CuCNS in P6_3mc, Ca_Cu, 1 in 8 by r²SCAN+rVV10 (remark: doubtful) → net spin magnetic moment per cell 0.312 μ_B, maximum local spin moment 0.007 μ_B
Bi4Si3O12 in I-43d, Ti substituting for Bi, 1 in 8 by TM → net spin magnetic moment per cell 1 μ_B, maximum local spin moment 0.819 μ_B
HgSrGeSe4 in Ama2, P_Se (site 1 of 3), 1 in 16 by DFT (PBEsol) (remark: doubtful: the cell isn't fully relaxed) → net spin magnetic moment per cell 0.334 μ_B, maximum local spin moment 0.111 μ_B
LiNbO3-type ZnSnO3 in R3c, Ag substituting for Sn, 1 in 8 by DFT (PBEsol) → net spin magnetic moment per cell 1 μ_B, maximum local spin moment 0.343 μ_B